DFT results

* hexagonal CuNi (space group P-6m2): DFT (PBEsol) a 2.468 Å, lattice constant c 4.096 Å
* beta-Si3N4 (space group P63/m), Ga substituting for Si, 16.7% Ga: DFT (PBEsol) a 7.755 Å, lattice constant c 2.940 Å, average of the 4 shortest interatomic distances from the doping site 1.861 Å, lattice volume change on a per-atom basis 4.483 %
* orthorhombic Co4Fe3Ni5 (space group Pmm2): DFT (PBEsol) a 3.483 Å, lattice constant b 3.484 Å, lattice constant c 10.45 Å
* monoclinic ordered Hf1.5Zr1.5N2 (space group Cm): DFT (PBEsol) a 15.64 Å, lattice constant b 3.213 Å, lattice constant c 5.565 Å, β angle of the conventional unit cell 96.84 °